| formula | symmetry | theory | remark | mixing energy relative to Sr₂RuCuZn₆ and Ca₂RuCuZn₆ in the C2/m structure [meV atom⁻¹] |
|---|---|---|---|---|
| SrCaRuCuZn₆ | Cm, No. 8 | r2SCAN | doubtful: the cell and its end members may not have kept one structure | 1.763 |